Computed values

We ran HSEsol on In32Sn8GeS31 in P1 and found that its net magnetic moment μ is 0.00 μB/atom.

When BeCaO2 in Cmcm is calculated with r2SCAN meta-GGA, the net magnetic moment μ is 0.00 μB/atom.

We ran r2SCAN+rVV10 on Be4MgSe2S3 in C2 and found that its net magnetic moment μ is 0.00 μB/atom.

When Ta3Cu6La3Ba6O25 in Pmm2 is calculated with r2SCAN meta-GGA, the net magnetic moment μ is 0.00 μB/atom.